DFT results

Calculations on hexagonal Sc$_{2}$(CN$_{2}$)$_{3}$ in P6$_{3}$/mcm (gap: HSE06, wavelength: 589, thickness: 500) with r2SCAN with independent particles and HSE06's gap, at long wavelengths yield an index of refraction n(λ → ∞) at the independent-particle level of 2.03 and a static birefringence Δn (IPA) of 0.838.
Calculations on tetragonal ordered In$_{0.5}$Al$_{0.5}$Sb in P$\bar{4}$m2 (gap: HSE06, wavelength: 589, thickness: 500) with r2SCAN+rVV10 with independent particles and HSE06's gap, at long wavelengths yield an index of refraction n(λ → ∞) at the independent-particle level of 3.39 and a static birefringence Δn (IPA) of 0.007.
With r2SCAN with independent particles and r2SCAN's gap, at long wavelengths, we obtain for rhombohedral HgHfF$_{6}$ in R$\bar{3}$ (gap: own, wavelength: 589, thickness: 500) an index of refraction n(λ → ∞) at the independent-particle level of 1.58 and a static birefringence Δn (IPA) of 0.022.
With r2SCAN with independent particles and HSE06's gap, at long wavelengths, we obtain for orthorhombic GaSbO$_{4}$ in P2$_{1}$2$_{1}$2 (gap: HSE06, wavelength: 532, thickness: 500) an index of refraction n(λ → ∞) at the independent-particle level of 1.96 and a static birefringence Δn (IPA) of 0.038.
Experiment gives SnS (orthorhombic) a refractive index of 3.6 (single crystal, infrared, extrapolated to zero wavelength, excluding lattice and free-carrier parts, infrared reflection). Calculations on cubic SnS in P2$_{1}$3 (gap: own, wavelength: 589, thickness: 500) with r2SCAN with independent particles and r2SCAN's gap, at long wavelengths yield an index of refraction n(λ → ∞) at the independent-particle level of 3.03 and a static birefringence Δn (IPA) of 0.000.
With r2SCAN+rVV10 with independent particles and HSE06's gap, at long wavelengths, we obtain for K2PtP2 in Cmcm (gap: HSE06, wavelength: 589, thickness: 500) an index of refraction n(λ → ∞) at the independent-particle level of 2.92 and a static birefringence Δn (IPA) of 0.893.
With r2SCAN with independent particles and r2SCAN's gap, at long wavelengths, we obtain for Pb(SCN)2 in C2/c (gap: own, wavelength: 589, thickness: 500) an index of refraction n(λ → ∞) at the independent-particle level of 2.36 and a static birefringence Δn (IPA) of 0.681.